Computed values

LiMnGe₂O₆ (space group No. 15)
functional: r2SCAN+U
cell volume per atom: 11 Å^3/atom

WC-type niobium(III) nitride (space group No. 187)
functional: r2SCAN meta-GGA
reflectivity (450 nm): 45 %
reflectivity (550 nm): 44 %
reflectivity (633 nm): 43 %
reflectivity (650 nm): 43 %

CaCu₄Al₈ (space group No. 139)
functional: r2SCAN meta-GGA
mean interband ε″ (800–2500 nm): 53

BaAu₂Si₂ (space group No. 70)
functional: r2SCAN meta-GGA
Vzz(Ba): -0.52 ×10²¹ V/m²
asymmetry parameter of the electric field gradient at Ba: 0.79
modulus of the barium nuclear quadrupole coupling e²Qq/h: 2.99 MHz
highest pure quadrupole resonance frequency of barium: 1.64 MHz
Vzz(Si): 3.39 ×10²¹ V/m²
asymmetry parameter of the electric field gradient at Si: 0.92